Pb2SeS in P4/mmm by PBE0 (remark: doubtful: it includes the strain energy of another functional's geometry) => mixing energy relative to PbS and PbSe in the Fm-3m structure 12.54 meV per atom